Simulation summary

At the SevenNet-l3i5 (machine-learned potential) level, C6Si5Sn (space group P3m1, no. 156) (-1.5% axial strain in the [11-20] direction) shows an energy relative to the unstrained structure of 2.484 meV atom⁻¹ and a uniaxial stress σ (positive in tension) of -4.616 GPa.
According to PBEsol, RuCoSnAl (space group P4mm) (+2% biaxial strain in the (001) plane) has a N(E) within ~0.2 eV of EF of 0.407 states/eV per atom, a DOS spin polarization near EF of -8.85 %, a highest spin magnetic moment among all atomic sites of 0.431 Bohr magnetons, an energy relative to the unstrained structure of 11.25 meV atom⁻¹ and a half-trace of the in-plane stress tensor (compression negative) of 6.411 GPa.
At the SevenNet-0 (machine-learned potential) level, ZrTaSi4 (space group C2/m) shows a formation enthalpy of -0.53 eV per atom.
At the PET-MAD-S 1.6 (machine-learned potential) level, CuGaS2 (copper thiogallate) (space group P3m1, no. 156) ((0001) plane strained biaxially by -4.5%, remaining dimensions unchanged) shows an energy relative to the unstrained structure of 47.40 meV atom⁻¹ and a half-trace of the in-plane stress tensor (compression negative) of -9.818 GPa.
According to HSE06@PBE, GeHfO6Sr2 (space group Fm-3m, no. 225) (5 GPa) has a theoretical min. direct gap of 6.811 eV.
According to PET-OMat-S (machine-learned potential), O6Sr2TiV (space group P4/mmm, no. 123) (shear strain of +1.5% between the [100] and [001] directions) has an energy relative to the unstrained structure of 0.862 meV atom⁻¹ and a shear stress σs of 1.516 GPa.
At the GW (G0W0@LDA) level, SnSiO4 (space group Cmmm) (on the lattice of GeSiO4) shows a theoretical VBM–CBM gap of 6.57 eV.
According to r²SCAN, h-magnesium monoxide (space group P63/mmc, no. 194) (16 GPa) has a softest optical mode frequency at q = 0 (negative if unstable) of 314.0 cm-1.
According to AM05, GaN3Y2 (space group P3m1, no. 156) has a directionally averaged hole effective mass (harmonic mean) of 2.245 m_0.
According to PET-OMat-S (machine-learned potential), PdPt3Si4 (space group Pm, no. 6) (under biaxial strain of -0.8% in the (001) plane) has a volume of 15.1 Å3/atom.
According to PBE, MgHfAgTl (space group F-43m) (remark: without LO-TO splitting) has a maximum zone-center phonon frequency (no LO-TO splitting) of 195 cm-1.
At the WC level, Si2TaTi (space group Cmmm, no. 65) shows a volume of 15.0 Å3/atom.
At the optB86b-vdW level, a two-dimensional structure of VOCl (vanadium oxymonochloride) shows a N(E) within ~0.2 eV of EF of 0.779 states/eV per atom, a DOS spin polarization near EF of 99.94 % and a highest spin magnetic moment among all atomic sites of 1.839 Bohr magnetons.
At the revPBE level, a sheet of CdPb5O6 shows an ionization energy of 4.19 eV.
At the PBE level, YCo4B (space group P6/mmm) (spins ferromagnetic) shows a net magnetization of 0.62 μ_B/atom. Measurements on YCo4B (CeCo4B type, P6/mmm) find a saturation moment per atom of 0.442 μB (4.2 K).
At the MACE-MPA-0 (machine-learned potential) level, BaO9Sr2Zr3 (space group P-3m1, no. 164) shows a formation enthalpy of -3.36 eV per atom.